Computed values

Within HSE06, thortveitite-type Mn2As2O7 (spins alternating (100) planes) is found to have a calculated band gap of 3.09 eV.